DFT results

DD-RSH-CAM gives tungsten incorporated on the antimony sublattice (W_Sb) in rhombohedral Sb2Te3 (space group R-3m, #166) a distance from the W atom to its nearest neighbour, Te (charge 0) of 2.80 Å and a displacement of the W atom from the lattice site (charge 0) of 0.24 Å.
r²SCAN+rVV10 gives a tungsten interstitial defect (W_i) in t-Te a distance from the W atom to its nearest neighbour, Te (charge +3) of 2.59 Å, a distance from the W atom to its nearest neighbour, Te (charge +1) of 2.62 Å and a distance from the W atom to its nearest neighbour, Te (charge -1) of 2.56 Å.